DFT results

Q: What does DFT-r2SCAN give for vacancy-mediated Mg diffusion in tantalum(III) nitride (TaN) (P-62m) (substitutional on the Ta site, paired with V_Ta)?
A: The QTAIM charge of Mg in the ground-state configuration is 1.73 e, the m_Mg, lowest-energy state is 0 μ_B, the defect-induced volume change upon relaxation, lowest-energy state is -4.2 Å³ and the d_min(Mg-N) in the lowest-energy configuration is 2.19 angstrom.

Task: estimate the DFT-r2SCAN result for Mg on Si's site in MoSi2 (I4/mmm).
Answer: q_Bader(Mg) 1.58 e, Mg magnetic moment 0 μ_B, Ω_rel 4.8 Å³, shortest Mg-Si interatomic distance 2.59 angstrom and shortest Mg-Mo interatomic distance 2.67 angstrom